Compound, Case, Functional, Remark, Thermochemical threshold energy at 0 K [eV]
gas-phase dissociative ionization e⁻ + WCpH2 → WH2 + Cp⁺ + 2 e⁻, -, r2SCAN-D4//ωB97X-D3(BJ), not checked against measurements; a ground state's spin is unsure, 12.22
TaF⁻ formation by electron attachment to gas-phase TaHF with loss of a neutral hydrogen atom, -, ωB97M-V//ωB97X-D3(BJ), not checked against measurements; a ground state's spin is unsure, 2.13
"dissociative electron ionisation of an isolated SiH2F molecule into SiH2⁺, atomic fluorine and 2 outgoing electrons", -, CCSD(T)//ωB97X-D3(BJ), not checked against measurements, 14.47
gas-phase ion-pair formation e⁻ + InMeI → InI⁺ + CH3⁻ + e⁻, -, r2SCAN-D4//ωB97X-D3(BJ), not checked against measurements, 9.49
the gas-phase dissociative ionization e⁻ + Si(iBu)Cl2 → SiCl2 + iBu⁺ (rearranged) + 2 e⁻, -, ωB97M-V//ωB97X-D3(BJ), "not checked against measurements; unsure, as CCSD(T) disagrees", 8.17
gas-phase dissociative ionization e⁻ + C5Me5 → C10H14⁺ (SMILES C=C1C(C)=C(C)C(C)=C1C) + H + 2 e⁻, parent molecule: pentamethylcyclopentadienyl radical, B2GP-PLYP-D3(BJ)//ωB97X-D3(BJ), not checked against measurements, 9.15
gas-phase dissociative electron attachment e⁻ + Mo(EtCp)(CO)2 → Mo(EtCp)(CO)⁻ + CO, -, B2GP-PLYP-D3(BJ)//ωB97X-D3(BJ), not checked against measurements; a ground state's spin is unsure; spin-contaminated; an electronic state is unsure, 1.55
gas-phase dissociative electron attachment e⁻ + MnCpF → MnCp + F⁻, -, ωB97M-V//ωB97X-D3(BJ), not checked against measurements, 2.23
SiF2Cl⁻ formation by electron attachment to gas-phase SiF2ClBr with loss of a neutral bromine atom, -, r2SCAN-D4//ωB97X-D3(BJ), not checked against measurements, 1.67
the gas-phase ion-pair formation e⁻ + C2H5Br → C2H5⁺ + Br⁻ + e⁻, parent molecule: bromoethane, r2SCAN-D4//ωB97X-D3(BJ), not checked against measurements, 7.78
gas-phase dissociative electron attachment e⁻ + MgH(OiPr) → MgH + OiPr⁻, -, PBE0-D3(BJ)//ωB97X-D3(BJ), not checked against measurements, 2.30
gas-phase dissociative ionization e⁻ + SnMe3(dmp) → SnMe3 + dmp⁺ (rearranged) + 2 e⁻, dmp: 3-dimethylaminopropyl, B2GP-PLYP-D3(BJ)//ωB97X-D3(BJ), not checked against measurements, 7.83
"dissociative electron ionisation of an isolated GaH2 molecule into GaH⁺, atomic hydrogen and 2 outgoing electrons", -, PBE0-D3(BJ)//ωB97X-D3(BJ), not checked against measurements, 10.03
gas-phase dissociative ionization e⁻ + n-C3F7OCH3 → CF3CF2CF2OCH2⁺ + H + 2 e⁻, parent molecule: heptafluoropropyl methyl ether, r2SCAN-D4//ωB97X-D3(BJ), -, 12.22
gas-phase dissociative ionization e⁻ + SiF2(OSiMe3) → SiF(OSiMe3) + F⁺ + 2 e⁻, -, ωB97M-V//ωB97X-D3(BJ), not checked against measurements, 21.80
electron-impact production of F⁺ from gaseous ZrF with neutral Zr and 2 free electrons in the final state, -, ωB97M-V//ωB97X-D3(BJ), not checked against measurements; a ground state's spin is unsure; an atom's spin-orbit lowering may be too small, 23.79
gas-phase dissociative ionization e⁻ + MoCl(OEt) → MoCl⁺ + OEt + 2 e⁻, -, ωB97M-V//ωB97X-D3(BJ), not checked against measurements; a structure keeps a stray imaginary mode, 11.50
OH⁺ + MoO + 2e⁻ fragmentation channel of gas-phase MoO(OH) under electron impact, -, ωB97M-V//ωB97X-D3(BJ), not checked against measurements, 17.93
gas-phase dissociative electron attachment e⁻ + NMe2 → NMe + CH3⁻, parent molecule: dimethylaminyl radical, B2GP-PLYP-D3(BJ)//ωB97X-D3(BJ), not checked against measurements, 3.03
gas-phase EI fragmentation pathway COS + e⁻ → CO + S⁺ + 2e⁻, -, PBE0-D3(BJ)//ωB97X-D3(BJ), not checked against measurements, 13.89
gas-phase EI fragmentation pathway MoOCl2 + e⁻ → MoOCl + Cl⁺ + 2e⁻, -, B2GP-PLYP-D3(BJ)//ωB97X-D3(BJ), not checked against measurements, 17.33
gas-phase dissociative electron attachment e⁻ + Ti(NH2)2(NMe2) → Ti(NH2)2 + NMe2⁻, -, ωB97M-V//ωB97X-D3(BJ), not checked against measurements, 3.07
gas-phase dissociative electron attachment e⁻ + W(NtBu)2(NMe2)2 → W(NtBu)(NMe2)2⁻ + NtBu, -, ωB97M-V//ωB97X-D3(BJ), not checked against measurements, 5.02
gas-phase dissociative electron attachment e⁻ + AsH2(NEtMe) → AsH(NEtMe)⁻ + H, -, PBE0-D3(BJ)//ωB97X-D3(BJ), not checked against measurements, 1.85
the gas-phase dissociative ionization e⁻ + InCpMe → InMe + Cp⁺ + 2 e⁻, -, PBE0-D3(BJ)//ωB97X-D3(BJ), not checked against measurements, 9.45
the gas-phase dissociative electron attachment e⁻ + iPr → CH3CH⁻ + CH3, parent molecule: isopropyl radical, PBE0-D3(BJ)//ωB97X-D3(BJ), not checked against measurements, 3.95
ion-pair production in the gas phase (e + NbOF → NbO⁺ + F⁻ + e), -, B2GP-PLYP-D3(BJ)//ωB97X-D3(BJ), not checked against measurements, 9.55
gas-phase EI fragmentation pathway SF5Br + e⁻ → SF4Br + F⁺ + 2e⁻, -, ωB97M-V//ωB97X-D3(BJ), "not checked against measurements; a species has a lower, rearranged form", 21.73
ion-pair dissociation of gaseous Bi(NH2) into Bi⁺ and NH2⁻ by electron impact, -, PBE0-D3(BJ)//ωB97X-D3(BJ), not checked against measurements; an atom's spin-orbit lowering may be too small, 8.85
gas-phase dissociative ionization e⁻ + MgCl(OiPr) → Mg(OiPr)⁺ (rearranged) + Cl + 2 e⁻, -, B2GP-PLYP-D3(BJ)//ωB97X-D3(BJ), not checked against measurements, 11.88
the gas-phase ion-pair formation e⁻ + MeOH → CH2OH⁺ + H⁻ + e⁻, parent molecule: methanol, PBE0-D3(BJ)//ωB97X-D3(BJ), not checked against measurements, 10.98
the gas-phase dissociative ionization e⁻ + SiCl2(OMe2) → SiCl2⁺ + Me2O + 2 e⁻, -, PBE0-D3(BJ)//ωB97X-D3(BJ), not checked against measurements, 10.12